First-principles data

compound  space group  case  theory  remark  result
ordered CdSe0.4Te0.6  R3m  +2.25% shear strain between [1-100] and [11-20]  PBEsol+D3  -  energy relative to the unstrained structure 0.655 meV atom⁻¹; shearing stress (τ) 0.324 GPa
rock-salt NiO  -  +1.2% biaxial strain in the (001) plane  rigid-ion Morse (force field)  not the ground state  energy relative to the unstrained structure 2.990 meV atom⁻¹; average of the two in-plane principal stresses (tension taken as positive) 4.197 GPa
PdNiSi2  Pmn2_1  +1.8% shear strain between [001] and [100]  PET-OMat-S (machine-learned potential)  -  energy relative to the unstrained structure 1.173 meV atom⁻¹; shearing stress (τ) 1.501 GPa
YMnCo  Imma  -2% biaxial strain in the (001) plane  MACE-MPA-0 (machine-learned potential)  -  energy relative to the unstrained structure 3.394 meV atom⁻¹; average of the two in-plane principal stresses (tension taken as positive) -1.718 GPa
CdSnO3  C2/m  -2.4% biaxial strain in the (001) plane  MACE-MPA-0 (machine-learned potential)  -  energy relative to the unstrained structure 6.659 meV atom⁻¹; average of the two in-plane principal stresses (tension taken as positive) -2.860 GPa
CoNi3GeSi3  Pm  +3% biaxial strain in the (010) plane, other dimensions held  GFN1-xTB (tight binding)  doubtful: it relaxed to a cell whose proportions differ from the given one's by over 8%  energy relative to the unstrained structure 17.73 meV atom⁻¹; average of the two in-plane principal stresses (tension taken as positive) 6.667 GPa
Ga4TeSeS2  P3m1  +2% uniaxial strain along [1-100]  PET-OMAD-S+D3(BJ) (machine-learned potential)  -  energy relative to the unstrained structure 2.307 meV atom⁻¹; uniaxial stress (tension positive) 1.634 GPa
tetragonal BaTiO3  P4mm  +0.5% biaxial strain in the (100) plane  MACE-MPA-0 (machine-learned potential)  -  energy relative to the unstrained structure 0.356 meV atom⁻¹; average of the two in-plane principal stresses (tension taken as positive) 0.835 GPa
SrCaTi2O6  P4mm  +3.6% biaxial strain in the (001) plane  PBEsol  -  energy relative to the unstrained structure 29.57 meV atom⁻¹; average of the two in-plane principal stresses (tension taken as positive) 11.13 GPa
IrNi3Ge2Si2  Pm  +2% biaxial strain in the (001) plane  MACE-MPA-0 (machine-learned potential)  -  energy relative to the unstrained structure 7.098 meV atom⁻¹; average of the two in-plane principal stresses (tension taken as positive) 4.073 GPa
BaSrZr2O6  P4/mmm  +1.6% uniaxial strain along [001]  PBEsol  -  energy relative to the unstrained structure 3.144 meV atom⁻¹; uniaxial stress (tension positive) 4.455 GPa
MoIrCoNi  Pmmm  +4.5% shear strain between [100] and [001]  MACE-MPA-0 (machine-learned potential)  -  energy relative to the unstrained structure 10.57 meV atom⁻¹; shearing stress (τ) 5.885 GPa
ordered Sc0.75Al0.25N  P-43m  +1.5% uniaxial strain along [110], other dimensions held  SevenNet-0+D3(BJ) (machine-learned potential)  -  energy relative to the unstrained structure 2.183 meV atom⁻¹; uniaxial stress (tension positive) 3.485 GPa
brookite TiO2  -  +1.5% biaxial strain in the (100) plane  PBE  -  energy relative to the unstrained structure 4.103 meV atom⁻¹; average of the two in-plane principal stresses (tension taken as positive) 3.972 GPa
Ti2NbTa2C5  C2/m  +2.25% biaxial strain in the (100) plane, other dimensions held  SevenNet-0 (machine-learned potential)  -  energy relative to the unstrained structure 20.82 meV atom⁻¹; average of the two in-plane principal stresses (tension taken as positive) 13.08 GPa
Ga2AlBP4  Pm  -4.5% biaxial strain in the (001) plane, other dimensions held  PET-MAD-S 1.6 (machine-learned potential)  -  energy relative to the unstrained structure 59.89 meV atom⁻¹; average of the two in-plane principal stresses (tension taken as positive) -13.04 GPa
Mg2Zn2SSe3  P3m1  +0.5% biaxial strain in the (0001) plane  PBEsol  -  energy relative to the unstrained structure 0.314 meV atom⁻¹; average of the two in-plane principal stresses (tension taken as positive) 0.515 GPa
Hf2V3N5  R-3m  +1.6% biaxial strain in the (0001) plane  PBEsol  doubtful  energy relative to the unstrained structure 7.472 meV atom⁻¹
Pt4GeSi3  Pm  -1% uniaxial strain along [100]  PET-OMAD-S (machine-learned potential)  -  energy relative to the unstrained structure 0.522 meV atom⁻¹; uniaxial stress (tension positive) -1.072 GPa
KF  Fm-3m  +1.5% uniaxial strain along [111]  PBEsol  -  energy relative to the unstrained structure 0.343 meV atom⁻¹; uniaxial stress (tension positive) 0.553 GPa
ZrTi6PtSi8  Pm  +1.5% uniaxial strain along [001]  PET-OMat-S (machine-learned potential)  -  energy relative to the unstrained structure 1.146 meV atom⁻¹; uniaxial stress (tension positive) 1.559 GPa
HfMo3N4  C2/m  +2.4% uniaxial strain along [100]  MACE-MPA-0 (machine-learned potential)  -  energy relative to the unstrained structure 7.634 meV atom⁻¹; uniaxial stress (tension positive) 9.347 GPa
VSe2  -  sheet, -0.5% uniaxial strain along a shortest lattice vector  PET-OMat-S (machine-learned potential)  not the ground state  energy relative to the unstrained structure 0.146 meV atom⁻¹; uniaxial stress (tension positive) -0.289 N/m
InGa2N3  Cm  -1% biaxial strain in the (100) plane  GFN1-xTB (tight binding)  -  energy relative to the unstrained structure 1.615 meV atom⁻¹; average of the two in-plane principal stresses (tension taken as positive) -1.872 GPa
PtNi2  I4/mmm  -1.6% uniaxial strain along [110]  PET-OMat-S (machine-learned potential)  -  energy relative to the unstrained structure 1.722 meV atom⁻¹; uniaxial stress (tension positive) -2.729 GPa
GeS2  P4_2/nmc  -3% biaxial strain in the (001) plane  PBE+D3(BJ)  -  energy relative to the unstrained structure 17.43 meV atom⁻¹; average of the two in-plane principal stresses (tension taken as positive) -4.398 GPa
Hf2Ta3C5  R-3m  +1% biaxial strain in the (0001) plane  SevenNet-l3i5 (machine-learned potential)  -  energy relative to the unstrained structure 3.616 meV atom⁻¹; average of the two in-plane principal stresses (tension taken as positive) 4.885 GPa
Si2CGe  P-4m2  +2% uniaxial strain along [110], other dimensions held  GFN1-xTB (tight binding)  -  energy relative to the unstrained structure 3.889 meV atom⁻¹; uniaxial stress (tension positive) 3.867 GPa
PdIr  R-3m  +2.4% biaxial strain in the (0001) plane, other dimensions held  PET-OMat-S (machine-learned potential)  -  energy relative to the unstrained structure 28.19 meV atom⁻¹; average of the two in-plane principal stresses (tension taken as positive) 11.79 GPa
TiSiC2  R3m  +1.5% biaxial strain in the (0001) plane, other dimensions held  PBEsol  -  energy relative to the unstrained structure 7.152 meV atom⁻¹; average of the two in-plane principal stresses (tension taken as positive) 6.471 GPa
Ta3S5Te  -  sheet, +2% biaxial strain in its plane  PET-OMat-S (machine-learned potential)  -  energy relative to the unstrained structure 8.006 meV atom⁻¹; mean in-plane 2D stress (positive = tensile) 1.801 N/m
Tl2Ga2Se3Te  P3m1  +1.2% uniaxial strain along [11-20]  PET-MAD-S 1.6+D3(BJ) (machine-learned potential)  -  energy relative to the unstrained structure 0.662 meV atom⁻¹; uniaxial stress (tension positive) 0.625 GPa